Simulation summary

compound	system	theory	isotropic component of the boron-11 hyperfine interaction [MHz]	dipolar hyperfine coupling T of ¹¹B (A∥ = a_iso + 2T) [MHz]	C_Q(¹¹B) [MHz]	Voronoi spin population of the atom [electrons]
c-BN	Fe atom occupying a B lattice site, charge 0, spin 5/2, about Td symmetry, nucleus: B with 4 N at 1.54 to 1.57 Å, 5.13 Å from the atom with the most spin, mean of 12 alike	PBEsol on HSE06 geometries	0.23	0.19	0.11	0.002